Simulation summary

LAK on r2SCAN geometries run on amorphous indium zinc oxide with an atomic In:Zn ratio of 1:3, O atom (bonded to 3 In and 1 Zn; 3.20 Å from the defect) at interstitial H (charge +1; as a hydroxyl; nearest metals Zn at 2.3 Å, Zn at 2.3 Å, Zn at 2.5 Å, Zn at 2.5 Å and In at 2.6 Å) (remark: such values missed their lab check; a learned potential made the glass) finished: quadrupole coupling C_Q of ¹⁷O = -1.57 MHz
DFT (r2SCAN) run on TaN (P-6m2), freestanding nanowire (growth direction [10-10], diameter 0.99 nm), 36 atoms per unit cell, composition Ta18N18 (remark: not checked against measurements; magnetic here, unlike the bulk, perhaps spuriously) finished: excess energy over the bulk crystal (0 K) = 0.967 eV/atom, excess energy per nominal surface area (0 K) = 3.54 J/m²
r2SCAN + spin-orbit coupling + Boltzmann transport with a constant mean free path run on Na2Tl (C2221), r2SCAN structure, axes a < c < b (remark: not checked against measurements; its Fermi surface is small, so slight doping could change this greatly) finished: transverse orbital magnetoresistance Δρ/ρ (averaged over three axes, with field times mean free path at 100 T nm) = 4.7 %, transverse orbital magnetoresistance Δρ/ρ (averaged over three axes, with field times mean free path at 1000 T nm) = 140 %, longitudinal orbital magnetoresistance Δρ/ρ (averaged over three axes, with field times mean free path at 100 T nm) = 1.5 %, longitudinal orbital magnetoresistance Δρ/ρ (averaged over three axes, with field times mean free path at 1000 T nm) = 18 %
DFT (r2SCAN) run on amorphous In-Ga-Zn oxide (In:Ga:Zn = 5:1:6), In atom (bonded to 5 O; 3.99 Å from the defect) at interstitial H (charge +1; as a hydroxyl; nearest metals Zn at 2.5 Å, In at 2.5 Å, Ga at 2.6 Å, Zn at 2.7 Å and Zn at 3.0 Å) (remark: not checked against measurements; a learned potential made the glass; includes a lasting rearrangement of the glass; without the cell's charged background, about 0.2 eV higher per unit of positive charge; with the core hole its sign may differ) finished: initial-state In 1s binding-energy shift (relative to its element's mean in the defect-free film) = 0.12 eV, initial-state In 1s binding-energy shift (relative to the same atom without the defect) = 0.12 eV
transition-state theory on HSE06-D3(BJ)//r2SCAN+rVV10 run on a-Si3N4 with 4.3 NH2/nm² and 4.3 NH/nm², RuO4 adsorbed on a full inhibitor layer of 2,2,6,6-tetramethyl-3,5-heptanedione (enol) (bound by Hthd + NH2* → C11H19O2* + NH3; 1.7 per nm²), surface cell area 1.16 nm², p = 10 Pa (remark: not checked against measurements; its electronic state is in doubt; one patch of a glass that a learned potential made; the slab has a lower form; with estimated vibrations) finished: log10 of the equilibrium fractional coverage by the intact molecule, ignoring reactions (250 °C) = -8.6
ωB97M-V/SMD//B3LYP-D4 with no outer waters run on aqueous conversion of [Zr(C3H2O4)(OH)2(H2O)3] (distorted pentagonal bipyramidal, singlet, ligand bound by 2 carboxyl O) to [Zr(C3H3O4)(OH)3(H2O)2] (octahedral, singlet, ligand bound by 1 carboxyl O, protonated at carboxyl O), balanced by liquid water; ligand, in any protonation state: malonate (remark: not checked against measurements) finished: standard Gibbs energy change at 25 °C = 10.0 kJ/mol
rev-vdW-DF2 run on SiH4(ads) → SiH3(ads) + H(ads) on TiSi2(111) (C54 phase, Si termination, Ti precoverage 17.6 nm⁻²), supercell area of 1.36 nm² (remark: not checked against measurements; an adsorbed state may be short-lived; it may split as it lands; the program warned about an electronic state) finished: reaction energy (each species adsorbed separately) = -2.53 eV
DFT (r2SCAN) run on LuRh3B2 (P6/mmm), r2SCAN structure finished: product ρλ of resistivity and mean free path (constant mean free path, along a) = 31.3 ×10⁻¹⁶ Ω m², product ρλ of resistivity and mean free path (constant mean free path, along c) = 5.72 ×10⁻¹⁶ Ω m², product ρλ of resistivity and mean free path (constant mean free path, from the conductivity's mean over directions) = 12.6 ×10⁻¹⁶ Ω m²
rev-vdW-DF2 run on interstitial H atom beneath the tetragonal WSi2(112) surface with Si termination, adsorbate density 9.7 H nm⁻² (8/cell), lowest-energy subsurface position of the weakest-bound atom for depths down to 2.15 Å, remaining adsorbates on the surface finished: height of H above the clean surface's top atoms = -2.79 Å, distance from H to the nearest Si = 1.78 Å, distance from H to the nearest W = 1.79 Å, distance from H to the nearest other H of the layer = 4.31 Å, Bader charge of H = -0.53 e
transition-state theory on r2SCAN+rVV10 run on borophosphosilicate glass (Si28B6P4O75, B:P:Si = 3:2:14), reaction P=O + HF → P(F)-OH of one molecule with one P=O bond, at one 1.45 Å bond picked as typical, with the attacked P bonded to O at 1.45, O at 1.57, O at 1.57 and O at 1.58 Å, and the double bond's O to P at 1.45 Å, the 2nd of 2 such (remark: not checked against measurements; the glass is a bond-switching model; no tunnelling or back reaction) finished: log10 of the prefactor in s⁻¹ (including the zero-point term, 25 °C) = 12.8, log10 of the rate constant in s⁻¹ (once the molecule is beside the bond, 400 °C) = 3.4, log10 of the rate per bond in s⁻¹ (in equilibrium with the gas at 1 bar, 400 °C) = 2.8, log10 of the prefactor in s⁻¹ (including the zero-point term, 400 °C) = 12.4, log10 of the rate constant in s⁻¹ (once the molecule is beside the bond, 900 °C) = 7.1, log10 of the rate per bond in s⁻¹ (in equilibrium with the gas at 1 bar, 900 °C) = 4.1
DFT (r2SCAN) run on amorphous InGaZnO4, 15 O atoms (those within 4 Å of the defect) at an O vacancy holding one H (charge +1; as H on metal; the missing O was bonded to 1 In, 2 Ga and 1 Zn; nearest metals Zn at 2.0 Å, Ga at 2.2 Å, In at 2.3 Å, Zn at 3.3 Å and Ga at 3.4 Å) (remark: not checked against measurements; a learned potential made the glass; includes a lasting rearrangement of the glass; without the cell's charged background, about 0.2 eV higher per unit of positive charge) finished: mean initial-state O 1s binding-energy shift (relative to the same atoms without the defect) = 0.04 eV
HSE06 on r2SCAN geometries run on an extra Sc atom in amorphous InGaZnO4, Fermi level at mid-gap (remark: not checked against measurements; a learned potential made the glass) finished: most stable charge state = 3 e
optB88-vdW//rev-vdW-DF2 run on splitting of chemisorbed SiCl2 into adsorbed SiCl and a chlorine adatom on Si-terminated CoSi2(111) (remark: not checked against measurements) finished: reaction energy (each species adsorbed separately) = 0.20 eV
r2SCAN ΔSCF on r2SCAN+rVV10 geometries run on bare GaN(10-10), C atom (in C4H12NSi; bonded to 3 H and Si; one of 2 alike) of reacted SiMe3(NMe2) (split into C4H12NSi (on Ga and N) and CH3 (on Ga)), coverage 1.01 per nm² (remark: its lab check passed, but had no case like this; other products may be lower) finished: core-level C 1s binding energy (from the vacuum level of the adsorbate-free surface, calibrated to one measured line) = 289.37 eV
ωB97X-D3(BJ) run on gas-phase reaction WF6 + Si(NH2)3 → WF5 + SiF(NH2)3, second reactant: a molecular model of a K centre, which is a threefold Si with an unpaired electron; surface modeled: silicon nitride finished: Hirshfeld charge on the W in the first product = 0.94 e, Si-F distance (new bond in the second product) = 1.61 Å, Si-F Mayer bond order (new bond in the second product) = 1.09, Hirshfeld charge on the Si in the second product = 0.50 e
r2SCAN on HSE06 geometries run on α-Al2O3 (R-3c), aluminum-site germanium, charge -2, spin 1/2, about C3 symmetry, nucleus: Ge with 3 O at 2.05 Å, part of the defect and with the most spin (remark: this charge is never the stable one; the isotropic part lacks core polarization) finished: isotropic ⁷³Ge hyperfine coupling a = 44.0 MHz, axial ⁷³Ge hyperfine coupling b (A∥ = a + 2b) = -44.5 MHz
harmonic transition-state theory on rev-vdW-DF2 run on dissociation of adsorbed HCl into adsorbed Cl and H on Rh(211) (remark: this method missed its lab check on barriers; no saddle, as the path falls straight to the products; a reactant or product has no intact minimum) finished: log10 of the backward rate constant in s⁻¹ (300 °C, per site at unit coverages) = -1.5
DFT (PBEsol) run on wurtzite AlN with Mg on 8.33% of the cation sites and Ti on 8.33% of the cation sites, stress-free, one quasi-random Al40Mg4Ti4N48 cell finished: static permittivity perpendicular to c (at fixed strain) = 9.13, static permittivity along c (at fixed strain) = 11.77
r2SCAN+rVV10 run on bare Co(0001), reaction MoCl5 → MoCl4* + Cl* (dissociative adsorption), 0.84 nm² cell (remark: the saddle covers only a later part of the step; the saddle may be that of another motion) finished: zero-point correction to the activation barrier (from the start of the path) = -0.01 eV, zero-point correction to the transition-state energy (relative to the separated reactants) = -0.02 eV
r2SCAN+rVV10//rev-vdW-DF2 run on the reaction SiBr2Cl* → SiBr2* + Cl* on Si-terminated hexagonal MoSi2(10-11) (remark: the same calculation in rev-vdW-DF2 missed its lab check; the surface itself rearranges) finished: activation barrier from the adsorbed reactant = 0.40 eV
HSE06 on r2SCAN+rVV10 geometries run on Hf0.5Zr0.5O2 (Pca2₁) doped with Ce at 12.5% of the cation sublattice, zero stress, single Hf14Zr14Ce4O64 SQS, homogeneous polarization switching via the tetragonal phase (remark: not checked against measurements) finished: switching barrier = 39.5 meV per formula unit
PBE0-D3(BJ)/SMD//B3LYP-D4 run on aqueous Si-Si bond oxidation reaction Si(OH)3-SiH3 + Br2 (cluster model of silicon), +3 explicit H2O, 1 M etchant, 1-step oxidation (remark: this method missed its lab check) finished: Gibbs energy of the transition state relative to the separated reactants (2 Si-Br bonds form, Si-Si breaks and Br-Br breaks, 25 °C) = 54.9 kJ/mol, Gibbs energy of the product complex relative to the separated reactants (25 °C) = -331.7 kJ/mol
B2GP-PLYP-D3(BJ)//ωB97X-D3(BJ) run on unimolecular gas-phase decomposition of CHF2OCH3 to CHF2O + CH3, parent molecule: difluoromethyl methyl ether (remark: not checked against measurements) finished: bond dissociation energy at 0 K = 3.84 eV
PBE0-D3(BJ)//ωB97X-D3(BJ) run on gas-phase dissociation La(iPrCp)3 → La(iPrCp)2 + iPrCp (remark: not checked against measurements) finished: bond dissociation energy at 0 K = 4.13 eV